Calculated properties

We ran r2SCAN+rVV10 on the (012) surface of SbAsSe3 (space group P21/m) (ending in Se over Se and Sb) and found that its surface energy is 0.15 J m⁻².
When Sb on the Se site in AgGaP<sub>2</sub>Se<sub>6</sub> (space group P-31c) is calculated with HSE06 hybrid DFT, the trap level E<sub>t</sub> − E<sub>v</sub> (0/+1) is 0.22 eV, the trap depth E<sub>c</sub> − E<sub>t</sub> (0/+1) is 1.14 eV, the trap level E<sub>t</sub> − E<sub>v</sub> (−1/0) is 1.08 eV and the trap depth E<sub>c</sub> − E<sub>t</sub> (−1/0) is 0.28 eV.
We ran r2SCAN+rVV10 on Sr<sub>5</sub>CaTe<sub>6</sub>(010) (space group C2/m) (top layer Sr<sub>2</sub>Te<sub>2</sub>, then SrCaTe<sub>2</sub>, from the bulk band edges) and found that its CBM depth below vacuum is 2.61 eV.
When the (111) surface of CuCr2Se4 (space group Fd-3m) (ending in Cr over Cu and, on the other side, ending in Cu over 3 Se) is calculated with r2SCAN meta-GGA, the average surface energy of the two slab faces is 0.82 J m⁻² and the mean surface stress (f<sub>xx</sub> + f<sub>yy</sub>)/2 (tension positive) is -0.5 N/m.
When MnOCl (manganese(III) oxychloride) (space group P2<sub>1</sub>/m) is calculated with HSE06 hybrid DFT, the calculated band gap of the monolayer is 2.26 eV.
When the neutral O vacancy in praseodymium ruthenate pyrochlore (site 48f at 0.42 0.12 0.12, O-rich) is calculated with r2SCAN meta-GGA, the defect formation energy is 4.13 eV.
We ran r2SCAN meta-GGA on Lu<sub>3</sub>CuO<sub>6</sub>(1-10) (space group P-1) (top layer O, then O and O, from the bulk band edges) and found that its CBM depth below vacuum is 5.53 eV.
When the Sn vacancy in β-NaFeO2-type magnesium tin nitride is calculated with HSE06 hybrid DFT (remark: further charges may be stable), the trap level E<sub>t</sub> − E<sub>v</sub> (+3/+4) is 0.03 eV, the trap depth E<sub>c</sub> − E<sub>t</sub> (+3/+4) is 2.24 eV, the trap level E<sub>t</sub> − E<sub>v</sub> (+2/+3) is 0.42 eV, the trap depth E<sub>c</sub> − E<sub>t</sub> (+2/+3) is 1.85 eV, the trap level E<sub>t</sub> − E<sub>v</sub> (0/+2) is 1.43 eV and the trap depth E<sub>c</sub> − E<sub>t</sub> (0/+2) is 0.84 eV.
When S on the O site in MoO<sub>3</sub> (molybdenum trioxide) (space group Pna2<sub>1</sub>) (site 4a at 0.2 0.29 0.46) is calculated with r2SCAN with HSE06 band edges (remark: further charges may be stable), the ZPL position for hole capture by a center of charge +2 is 2.21 eV, the lattice reorganization energy λ (h⁺ capture, initial q = +2) is 1.11 eV, the average vibrational quantum for hole capture by a center of charge +2 is 53 meV, the classical barrier for nonradiative hole capture in charge state +2 is 0.27 eV, the PL band maximum ħω_max for radiative capture of a VBM hole in charge state +2 is 1.10 eV and the spectral width of the emission at T = 300 K (h⁺ capture, initial q = +2) is 0.65 eV.
When F on O's site in Y2WO6 (space group P212121) (site 4a at 0.08 0.84 0.03) is calculated with r2SCAN with HSE06 band edges, the number of unpaired electrons (q = +1) is 0.00 and the number of unpaired electrons (q = 0) is 1.
When Ag<sub>2</sub>CuSbS<sub>4</sub>(110) (space group I-42m) (top layer half a plane of Ag<sub>2</sub>S<sub>2</sub>, then CuSbS<sub>2</sub>) is calculated with r2SCAN meta-GGA, the displacement of surface silver atoms away from the middle of the slab is -0.69 Å and the displacement of surface sulfur atoms away from the middle of the slab is 0.07 Å.
We ran HSE06 hybrid DFT on AgAsP2Se6 (space group R-3) and found that its calculated band gap of the monolayer is 2.24 eV.